Simulation summary

r2SCAN+rVV10 shifted to the HSE06 gap gives K2AgCeCl8 in P-1 a computed E_onset − Eg of 0.02 eV, a direct absorption onset at α = 10 μm⁻¹ of 2.87 eV, a direct optical absorption coefficient α at λ = 589 nm of 1.4 per μm and an ideal solar cell efficiency η (thickness L = 0.5 μm, direct absorption) of 22.5 %.